Simulation summary

[r²SCAN] Hf2Al4C5 [#166]: interband contribution to ε_2 at 3 eV = 3.9, interband contribution to ε_2 at 5 eV = 8.5
[r²SCAN+rVV10] CuPd2Te6 [#162]: shear modulus = 25.5 GPa, Young's modulus = 67.8 GPa, lateral contraction ratio ν = 0.33, density ρ = 8.00 g/cm^3, modulus of hydrostatic compression = 66.2 GPa, universal anisotropy index A^U = 1.1
[r²SCAN] Cu2As2O7 [#12]: mean Bader effective charge Q_B of Cu = 1.30 e, mean Bader effective charge Q_B of As = 2.89 e, mean Bader effective charge Q_B of O = -1.20 e
[HSE] Cs2YbIBrCl2 [#107]: calculated min. direct gap = 3.15 eV, bandgap calculated with spin–orbit coupling (SOC) = 2.52 eV, calculated minimum direct band gap with spin-orbit coupling = 2.52 eV
[r²SCAN] Ta4Ga2CN [#164]: reflectance at 450 nm = 49 %, reflectance at 550 nm = 53 %, reflectance at 633 nm = 54 %, reflectance at 650 nm = 54 %
[r²SCAN] YAuO2 [#166]: effective hole mass parallel to the ab plane = 0.74 m₀, hole effective mass along c = 5.1 m₀
[r²SCAN] Ba11Os4O24 [#88]: C11 = 150 GPa, C12 = 70.7 GPa, C13 = 64.2 GPa, C33 = 135 GPa, C44 = 37.5 GPa, C66 = 35.8 GPa
[r²SCAN] Pd9Pt2Zn [#123]: resistivity–mean free path product along the worst axis = 11.8 ×10⁻¹⁶ Ω m², degree of spin polarization of the current = 15 %